Q: What does DD-r2SCAN give for Fe on Hf's site in monoclinic HfO2 in P21/c (net spin 5 μB at charge -1 and 4 μB at charge -2) (remark: the host also self-traps holes; such values missed their lab check)?
A: The vertical optical emission energy, defect to valence band, charge -2 before capture is 3.13 eV and the vertical photoionisation energy for hole release from charge state -1 is 5.10 eV.

Task: estimate the HSE06 result for a Ge-vacancy complex (V(Si)–Ge(Si)) in Si (net magnetization 0 μB (q = 0), 1 μB (q = -1), metastable geometry for q = -1) (remark: the spin is unsure; such energies were too low in their lab check).
Answer: vertical emission energy for radiative electron capture at charge state 0 0.19 eV, vertical absorption energy for exciting an electron from the defect at charge -1 to the conduction band 0.58 eV, vertical optical emission energy, defect to valence band, charge -1 before capture 0.56 eV and vertical photoionisation energy for hole release from charge state 0 0.95 eV